[GGA-PBE] 21R-SiC: m_h* (harmonic average over directions) = 0.614 mₑ [observed: SiC (phase not stated): hole mass = 1 m_e (mean value)]
[DFT-LDA] ScInAl2As4 [P3m1, #156]: m_h* (harmonic average over directions) = 0.294 mₑ
[GGA-PBE] PdZnP4 [Pc]: m_h* (harmonic average over directions) = 0.726 mₑ
[GGA-PBEsol] Li8PbO6 [R-3], -0.8% uniaxial strain along [0001] (remark: doubtful): m_h* (harmonic average over directions) = 1.532 mₑ
[GLLB-SC] Mo2SeS3, sheet, -2.4% uniaxial strain along a shortest lattice vector: m_h* (harmonic average over directions) = 0.610 mₑ
[GGA-PBEsol] WTe2, 2D sheet: m_h* (harmonic average over directions) = 0.418 mₑ, average in-plane Young's modulus of the sheet = 94.12 N/m
[r²SCAN] calcite LuBO3 [R-3c, #167], biaxial ε_∥ = -1%, (0001) plane: m_h* (harmonic average over directions) = 1.318 mₑ, strain energy = 2.479 meV/atom, ⟨σ_∥⟩ (tension positive) = -2.996 GPa
[DFT-LDA] MgPbSn2O6 [R3, #146]: m_h* (harmonic average over directions) = 1.714 mₑ